Computed values

Calculations on SnWO4 in Pnna with r²SCAN yield a r2SCAN electronic dielectric constant of 6.71.
With r2SCAN+rVV10, we obtain for NiIn$_2$Se$_4$ in P$\bar{3}$m1, no. 164 a modulus of rigidity (G) of 18 GPa and a modulus of elasticity of 46 GPa.